Computed values

| Formula | Symmetry | System | Method | Remark | Result | observed |
|---|---|---|---|---|---|---|
| SnCdLi2S4 | I-42m | - | r²SCAN | - | orientationally averaged effective hole mass (harmonic average) 0.631 m_e | - |
| NaAuF4 | I4/mcm | +1% biaxial strain in the (110) plane | PBE | doubtful | orientationally averaged effective hole mass (harmonic average) 2.506 m_e | - |
| Ti2Sc2O7 | C2/m | - | PBEsol | doubtful | orientationally averaged effective hole mass (harmonic average) 1.326 m_e | - |
| NaSb2NbO6 | P4mm | at 4 GPa | rev-vdW-DF2 | - | orientationally averaged effective hole mass (harmonic average) 1.008 m_e | - |
| GeSi2O6 | C2 | -0.8% uniaxial strain along [001] | PW91 | - | orientationally averaged effective hole mass (harmonic average) 3.342 m_e; strain energy 0.243 meV atom⁻¹; stress along the uniaxial loading direction (positive for tension) -0.769 GPa | - |
| C | Fd-3m | at 4 GPa | PBE | - | orientationally averaged effective hole mass (harmonic average) 0.345 m_e | C (diamond, Fd-3m): hole mass 1.1 m_e (single crystal, 1e+16 carriers per cm³, 300 K, type IIb, p-type, optical) |
| Ga5AlN6 | Cm | - | PBEsol | - | orientationally averaged effective hole mass (harmonic average) 0.469 m_e | - |
| GaPSe4 | I-4 | - | revPBE+D3(BJ) | doubtful: it relaxed to a cell whose proportions differ from the given one's by over 8% | orientationally averaged effective hole mass (harmonic average) 0.537 m_e | - |
| ordered Al0.5InGa0.5O3 | R3 | - | PBE+D3 | doubtful | orientationally averaged effective hole mass (harmonic average) 1.631 m_e | - |
| Al3As2Sb | Pm | - | r²SCAN | - | orientationally averaged effective hole mass (harmonic average) 0.262 m_e | - |
| ordered Si0.5Ge0.5O2 | P-421m | - | PBE | - | orientationally averaged effective hole mass (harmonic average) 1.333 m_e | - |
| Li2TaNbO6 | P4/mmm | - | LDA | doubtful | orientationally averaged effective hole mass (harmonic average) 1.759 m_e | - |
| CsGeBrI2 | P4/mmm | - | rev-vdW-DF2 | - | orientationally averaged effective hole mass (harmonic average) 0.049 m_e; G_VRH 12.58 GPa; VRH Young's modulus 31.59 GPa; C11 46.97 GPa; C12 6.40 GPa | - |
| caesium magnesium chloride (CsMgCl3) | R-3m | - | PBEsol | - | orientationally averaged effective hole mass (harmonic average) 1.621 m_e | - |
| MgZnCl4 | Cmmm | - | PBE | - | orientationally averaged effective hole mass (harmonic average) 1.596 m_e | - |
| ordered CsPbBr1.5I1.5 | Pmmm | at 2 GPa | r²SCAN | - | orientationally averaged effective hole mass (harmonic average) 0.116 m_e | - |
| ScCsNa2F6 | I4/m | - | PBEsol | doubtful | orientationally averaged effective hole mass (harmonic average) 2.720 m_e | - |
| SnZrSr2O6 | I4/m | - | LDA+U | doubtful | orientationally averaged effective hole mass (harmonic average) 2.598 m_e | - |
| GaAl3AsSb3 | Cm | - | LDA | - | orientationally averaged effective hole mass (harmonic average) 0.140 m_e | - |
| ordered PbHf0.5Zr0.5O3 | Fm-3m | - | LDA | doubtful | orientationally averaged effective hole mass (harmonic average) 1.638 m_e | - |
| rock-salt YbS | Fm-3m | - | PBE | 4f levels left out | orientationally averaged effective hole mass (harmonic average) 0.425 m_e | - |
| ordered Na0.5Li0.5S | P3m1 | - | rSCAN | - | orientationally averaged effective hole mass (harmonic average) 1.481 m_e | - |
| AgPO3 | R3m | - | LDA | - | orientationally averaged effective hole mass (harmonic average) 2.541 m_e | - |
| ordered Mg0.375Zn0.625S | Pm | +2% biaxial strain in the (100) plane | r²SCAN | - | orientationally averaged effective hole mass (harmonic average) 0.568 m_e; strain energy 5.831 meV atom⁻¹; mean in-plane stress (negative in compression) 2.284 GPa | - |
| rutile (titanium(IV) oxide) | - | +3% shear strain between [001] and [100] | PBEsol | - | orientationally averaged effective hole mass (harmonic average) 3.011 m_e; strain energy 3.461 meV atom⁻¹; shearing stress (τ) 3.573 GPa | unstrained TiO2 (anatase, I41/amd): hole mass 0.8 m_e |
| PbHfSrBaO6 | F-43m | - | r²SCAN | doubtful | orientationally averaged effective hole mass (harmonic average) 1.269 m_e | - |
| ordered YSc0.5Ga0.5N2 | R-3m | -4.5% uniaxial strain along [1-100], other dimensions held | PBEsol | - | orientationally averaged effective hole mass (harmonic average) 0.610 m_e; strain energy 28.50 meV atom⁻¹; stress along the uniaxial loading direction (positive for tension) -17.06 GPa | - |
| AlInMgO4 | Imma | -1.5% biaxial strain in the (001) plane | PBEsol | - | orientationally averaged effective hole mass (harmonic average) 1.467 m_e; strain energy 3.624 meV atom⁻¹; mean in-plane stress (negative in compression) -3.311 GPa | - |
| ZrSi5N8 | Pm | - | GFN1-xTB (tight binding) | - | orientationally averaged effective hole mass (harmonic average) 2.111 m_e; G_VRH 52.44 GPa; VRH Young's modulus 141.2 GPa; Poisson's ratio (Hill) 0.346; polycrystalline longitudinal sound velocity 8.109 km/s | - |
| Zn2MgO3 | R3 | at 5 GPa | PBEsol | - | orientationally averaged effective hole mass (harmonic average) 0.715 m_e | - |
| Ga2AlN3 | P3m1 | at 12 GPa | PBEsol | - | orientationally averaged effective hole mass (harmonic average) 0.651 m_e | - |
| otavite (cadmium(II) carbonate) | R-3c | - | PBE | - | orientationally averaged effective hole mass (harmonic average) 1.804 m_e | - |